{"compound": "Si44O66 model of amorphous SiOₓ with x = 1.5", "system": "one He atom, at one cell's bottleneck, in a ring of 7 Si and 7 O atoms, centred 2.3 Å from the nearest atom of the undisturbed glass, closest contact He to O 2.42 Å", "method": "PBE0-D3(BJ) on r2SCAN+rVV10 geometries", "remark": "not checked against measurements; the glass is a bond-switching model", "barrier to permeation (highest point of the easiest path through the glass, relative to the free gas) [eV]": 0.16, "barrier to diffusion (highest point of the easiest path through the glass, relative to the lowest site) [eV]": 0.22}
{"compound": "vitreous InGaZnO4", "system": "one Ar atom, at the bottleneck of one simulation cell, centered 1.95 Å from the nearest atom of the unperturbed glass, shortest guest–host contact Ar···O 2.51 Å", "method": "r2SCAN+rVV10", "remark": "not checked against measurements; a learned potential made the glass; bonds of the glass change; the gas only turns or shifts at the saddle; the barrier is only a lower bound for its path; a lower path may be missing; the top is approximate, as no saddle converged", "barrier to permeation (highest point of the easiest path through the glass, relative to the free gas) [eV]": 3.67, "barrier to diffusion (highest point of the easiest path through the glass, relative to the lowest site) [eV]": 2.34, "zero-point correction to the barrier to permeation [eV]": 0.04}
{"compound": "vitreous GeO2", "system": "one H2 molecule, at one cell's bottleneck, in a ring of 7 Ge and 7 O atoms, centred 2.31 Å from the nearest atom of the undisturbed glass, closest contact H to O 2.49 Å", "method": "PBE0-D3(BJ) on r2SCAN+rVV10 geometries", "remark": "not checked against measurements; a learned potential made the glass; one of the path's saddles is unconfirmed, so the barrier may be too low", "barrier to permeation (highest point of the easiest path through the glass, relative to the free gas) [eV]": 0.11, "barrier to diffusion (highest point of the easiest path through the glass, relative to the lowest site) [eV]": 0.23}
{"compound": "amorphous Ta3N5", "system": "one Ar atom", "method": "rev-vdW-DF2 on r2SCAN+rVV10 geometries", "remark": "not checked against measurements; a learned potential made the glass; in some cells a lower path may be missing, or what the saddle joins is unconfirmed, or the barrier is only a lower bound for its path", "barrier to permeation (highest point of the easiest path through the glass, relative to the free gas, median over 5 cells) [eV]": 5.54}
{"compound": "vitreous La2Si2O7", "system": "one H2 molecule, at one cell's bottleneck, in a ring of 3 La, 1 Si and 4 O atoms, centred 1.73 Å from the nearest atom of the undisturbed glass, closest contact H to O 1.99 Å", "method": "r2SCAN+rVV10", "remark": "not checked against measurements; a learned potential made the glass; bonds of the glass change; a lower path may be missing", "barrier to permeation (highest point of the easiest path through the glass, relative to the free gas) [eV]": 1.06, "barrier to diffusion (highest point of the easiest path through the glass, relative to the lowest site) [eV]": 1.11, "zero-point correction to the barrier to permeation [eV]": 0.16}
{"compound": "vitreous HfAl2O5", "system": "one Ne atom, at the bottleneck of one simulation cell, centered 1.75 Å from the nearest atom of the unperturbed glass, shortest guest–host contact Ne···Al 2.02 Å", "method": "rev-vdW-DF2 on r2SCAN+rVV10 geometries", "remark": "not checked against measurements; a learned potential made the glass; bonds of the glass change; what the saddle joins is unconfirmed; the barrier is only a lower bound for its path", "barrier to permeation (highest point of the easiest path through the glass, relative to the free gas) [eV]": 3.55, "barrier to diffusion (highest point of the easiest path through the glass, relative to the lowest site) [eV]": 2.89}
{"compound": "amorphous SiOₓ with x = 1.75 (modelled as Si40O70)", "system": "one HF molecule", "method": "rev-vdW-DF2 on r2SCAN+rVV10 geometries", "remark": "not checked against measurements; the glass is a bond-switching model; in some cells one of the path's saddles is unconfirmed, so the barrier may be too low", "barrier to permeation (highest point of the easiest path through the glass, relative to the free gas, median over 5 cells) [eV]": 0.26, "barrier to diffusion (highest point of the easiest path through the glass, relative to the lowest site, median over 5 cells) [eV]": 0.66}
{"compound": "vitreous TiSi2O6", "system": "one CO molecule, at one cell's bottleneck, in a ring of 3 Ti, 4 Si and 7 O atoms, centred 1.93 Å from the nearest atom of the undisturbed glass, closest contact C to O 2.40 Å", "method": "PBE0-D3(BJ) on r2SCAN+rVV10 geometries", "remark": "not checked against measurements; a learned potential made the glass", "barrier to permeation (highest point of the easiest path through the glass, relative to the free gas) [eV]": 0.80, "barrier to diffusion (highest point of the easiest path through the glass, relative to the lowest site) [eV]": 1.04}